Simulation summary

InGaZnO4 (space group R3m) doped with 1.4×10²¹ cm⁻³ Br on 2.78% of the O sites, layered crystal, Ga and Zn never sharing a layer, neutral dopant supercell, m site bonded to 1 Ga and 3 Zn, cell not relaxed after doping (undoped r2SCAN lattice), no spin-orbit
functional: DFT-r2SCAN
remark: the same calculation in HSE06 missed its lab check
optical effective mass for E ∥ c (pure host, rigid bands, equal electron count): 0.519 m₀
m*_opt ⊥ c (undoped host, rigid bands, same n): 0.444 m₀

hexagonal wurtzite CdS (P6₃mc) containing 2.8×10²⁰ In per cm³ on Cd sites, 1.39% of them, periodically arranged neutral impurities, cell dimensions from r2SCAN+rVV10 for the undoped crystal, no spin-orbit interaction
functional: TASK on r²SCAN geometries
remark: the same calculation in HSE06 missed its lab check
optical effective mass for E ∥ c (pure host, rigid bands, equal electron count): 0.306 m₀
m*_opt ⊥ c (undoped host, rigid bands, same n): 0.346 m₀

GaAlAs2 (P-4m2) containing 1.4×10²¹ C atoms/cm³ in place of 6.25% of the As atoms, ordered alloy phase, periodic dopants in the neutral charge state, undoped r2SCAN lattice vectors, spin-orbit effects omitted
functional: TASK on r²SCAN geometries
remark: the same calculation in HSE06 missed its lab check
c-axis optical mass m*_opt (undoped host, rigid bands, same hole concentration): 0.503 m₀
m_opt,⊥c of the pristine host under rigid-band hole doping to the same carrier concentration: 0.503 m₀

thallium-doped Si3Ge (P-4m2) containing 7.5×10²⁰ cm⁻³ of substitutional Tl_Si (2.08% of that sublattice), ordered alloy, neutral dopant supercell, mm2 site bonded to 2 Si and 2 Ge, cell not relaxed after doping (undoped r2SCAN lattice), no spin-orbit
functional: DFT-r2SCAN
remark: the same calculation in HSE06 missed its lab check; another form is close in energy, and other methods may prefer it
c-axis optical mass m*_opt (undoped host, rigid bands, same hole concentration): 0.343 m₀
m_opt,⊥c of the pristine host under rigid-band hole doping to the same carrier concentration: 0.344 m₀

GaAlAs2 (P-4m2) containing 1.4×10²¹ Zn atoms/cm³ in place of 12.5% of the Ga atoms, ordered alloy phase, periodic dopants in the neutral charge state, undoped r2SCAN lattice vectors, spin-orbit effects omitted
functional: LAK on r²SCAN geometries
remark: the same calculation in HSE06 missed its lab check
c-axis optical mass m*_opt (undoped host, rigid bands, same hole concentration): 0.527 m₀
m_opt,⊥c of the pristine host under rigid-band hole doping to the same carrier concentration: 0.525 m₀

N-doped 2H-MoS2 (P63/mmc) with 2.08% of S sites substituted (7.7×10²⁰ cm⁻³), layered bulk crystal, periodic neutral dopants, pristine r2SCAN+rVV10 cell, no SOC
functional: r²SCAN on r²SCAN+rVV10 geometries
remark: the same calculation in HSE06 missed its lab check
c-axis optical mass m*_opt (undoped host, rigid bands, same hole concentration): 1.07 m₀
m_opt,⊥c of the pristine host under rigid-band hole doping to the same carrier concentration: 0.781 m₀